First-principles data

| formula | space group | method | formation energy from the elements [eV atom⁻¹] |
|---|---|---|---|
| Li2MgGa2 | #166 | PBEsol | -0.22 |
| KCu3S2 | P-6m2 | HSE06 | -0.60 |